Simulation summary

According to r²SCAN, ordered Mg₀.₂Zn₀.₈S₀.₂Se₀.₈ (R3m, no. 160) (-0.75% equibiaxial strain in (10-10)) has a cell volume per atom of 23 Å³/atom.